* copper rhenium oxide Cu₃Re₂O₉ [P1̄]: r²SCAN enthalpy of formation -1.31 eV per atom
* Cd(SH)Cl [P63mc]: r2SCAN+rVV10 me* 0.33 m₀